DFT results

We ran HSE03 on Mn₄BC in I422, No. 97 (remark: doubtful: the cell and its end members may not have kept one structure) and found that its enthalpy of mixing ΔH_mix from the I4/mcm end members Mn₂B and Mn₂C is 411.1 meV per atom.
When Mn8B3C in P422 is calculated with LAK (remark: doubtful: it includes the strain energy of another functional's geometry), the enthalpy of mixing ΔH_mix from the I4/mcm end members Mn₂B and Mn₂C is 112.3 meV per atom.